Computed values

We ran DFT-r2SCAN on CrTi4N5 (I4/mmm) and found that its magnetic moment per atom is 0.2 Bohr magnetons per atom.

When NiPd8Ga2 (C2/m) is calculated with DFT-r2SCAN, the magnetic moment per atom is 0.1 Bohr magnetons per atom.

We ran DFT-r2SCAN on Zr7Ni10 (Cmce) and found that its absorption cross section per particle volume (C_abs/V) for a small sphere immersed in water, 400 to 700 nm is 14 μm²/μm³ and its absorption cross section per particle volume (C_abs/V) for a small sphere immersed in water, 700 to 1350 nm is 5.0 μm²/μm³.

We ran DFT-r2SCAN on Ca3Ni6IrB2 (R-3m) and found that its imaginary part of the interband dielectric function at 0.5 eV is 65, its imaginary part of the interband dielectric function at 0.75 eV is 64, its imaginary part of the interband dielectric function at 1 eV is 36, its imaginary part of the interband dielectric function at 1.25 eV is 31, its imaginary part of the interband dielectric function at 1.5 eV is 28 and its imaginary part of the interband dielectric function at 2 eV is 16.

We ran DFT-r2SCAN on SrMoO3(HAsO4)·H2O (C2/c) and found that its ΔH_f is -1.8 eV per atom.

We ran DFT-r2SCAN on SrAg3Al2 (Cmcm) and found that its mean atoms-in-molecules (AIM) charge on Sr is 1.42 e, its mean atoms-in-molecules (AIM) charge on Ag is -1.16 e and its mean atoms-in-molecules (AIM) charge on Al is 1.03 e.

We ran r²SCAN+U on CuSc2(P2O7)2 (P2_1/c) and found that its mean Cu Bader volume is 13.3 Å³, its mean Sc Bader volume is 8.4 Å³, its mean P Bader volume is 2.8 Å³ and its mean O Bader volume is 16.7 Å³.

When Sr10Fe10O29 (Pmmm) is calculated with r²SCAN+U, the magnetic moment per atom is 0.1 Bohr magnetons per atom.

We ran DFT-r2SCAN on Zr4AuGa3 (Pmm2) and found that its ħω_p (intraband, unscreened) is 3.38 eV, its minimum unscreened ħω_p over polarizations is 1.98 eV, its first (lowest) plasmon energy is 15.31 eV, its localised surface plasmon Q factor (−ε_1/ε_2) for 633 nm light is 0.01, its percentage of solar radiation absorbed by an opaque slab is 47 % and its visible light transmittance of a 10 nm film is 35 %.

We ran DFT-r2SCAN on Sr3Mg3In8 (Immm) and found that its first-neighbor distance r(In–In) is 2.93 Å, its nearest-neighbour Mg–In distance is 2.99 Å and its nearest-neighbour Sr–In distance is 3.49 Å.

When ScVO4 (P2_1/c) is calculated with DFT-r2SCAN, the mean Sc Bader volume is 8.4 Å³, the mean V Bader volume is 6.2 Å³ and the mean O Bader volume is 12.5 Å³.

When La3YGe2C (Immm) is calculated with DFT-r2SCAN, the partial DOS of La 5d states at E_F per eV and La atom is 0.16, the partial DOS of La 4f states at E_F per eV and La atom is 0.028, the partial DOS of Y 4d states at E_F per eV and Y atom is 0.14, the partial DOS of Ge 4s states at E_F per eV and Ge atom is 0.002, the partial DOS of Ge 4p states at E_F per eV and Ge atom is 0.084 and the partial DOS of C 2p states at E_F per eV and C atom is 0.16.

When Li3MnO4 (Pmn21) is calculated with r²SCAN+U, the pressure coefficient of the band gap dE_g/dP is -8.8 meV/GPa, the calculated change in band gap per unit volumetric strain is 0.62 eV, the calculated direct band gap deformation potential ∂E_g,dir/∂ln V is 0.48 eV, the d ln M/d ln V is 0.11 and the inverse volume compressibility is 70.4 GPa.

We ran DFT-r2SCAN on MgCdS2 (P1) and found that its energy separation between the two highest valence bands is 0.07 eV.

When MgCdPtO4 (Imma) is calculated with DFT-r2SCAN, the c-axis hole mass m_h,c is 1.6 m0, the hole effective mass along a is 2.0 m0 and the hole eff. mass (b direction) is 3.1 m0.

We ran r²SCAN+U+rVV10 on CsCdCo2Br8 (R-3) and found that its nearest-neighbour Co–Br distance is 2.37 Å, its nearest-neighbour Cd–Br distance is 2.76 Å and its nearest-neighbour Cs–Br distance is 3.78 Å.